First-principles data

Compound, Functional, Remark, Result
one H2O molecule on freestanding 1H-MoS2 monolayer with a one-ring vacancy cluster of three Mo and three S atomic columns, RPBE-D3(0) on r2SCAN+rVV10 geometries, "r2SCAN+rVV10 missed its lab check on the few such cases measured; the empty sheet may be in a higher spin state; the gas bonds to the opening on its way, and may stay there; the molecule can also react with the sheet; partly strain, at r2SCAN+rVV10's lattice constant; only a gas that has settled in a well meets a barrier", ETS − E_sheet − E_gas for permeation -1.32 eV
one CO molecule on free-standing graphene with a six-atom pore (one ring), rev-vdW-DF2 on r2SCAN+rVV10 geometries, "r2SCAN+rVV10 missed its lab check on the few such cases measured; one such state, which may not be the lowest", "energy relative to the free gas, dissociated and chemisorbed -4.92 eV"